Calculated properties

DFT-r2SCAN gives LiLaCdSb2 (Pmmm, orthorhombic) a B0 of 50 GPa.

MACE-MPA-0 (machine-learned potential) gives Pt3GeSi (Cmcm, orthorhombic) ((001) plane strained biaxially by -2%) an E_strained − E_unstrained of 8.484 meV per atom and an average in-plane stress (tensile positive) of -4.230 GPa.

DFT (LDA) predicts that ordered In0.5AlGa0.5Se3 (R3, rhombohedral) has a formation energy from the elements of -0.63 eV atom⁻¹.

MACE-MPA-0+D3(BJ) (machine-learned potential) gives ordered InP0.2As0.4Sb0.4 (Imm2, orthorhombic) ((001) plane strained biaxially by -1.5%) an E_strained − E_unstrained of 2.076 meV per atom and an average in-plane stress (tensile positive) of -0.736 GPa.